| Crystal | Symmetry | System | Theory | Remark | Isotropic component of the ⁹¹Zr hyperfine tensor [MHz] |
|---|---|---|---|---|---|
| monoclinic ZrO2 | P21/c | Mg on Zr's site next to Ta on Zr's site, charge 0, spin 1/2, about C1 symmetry, nucleus: Zr with 7 O at 2.06 to 2.26 Å, 2.26 Å from the atom with the most spin | DD-PBE0 on HSE06 geometries | this charge is never the stable one; the isotropic part is numerically unsure by about 3 MHz; the isotropic part lacks core polarization | 9.55 |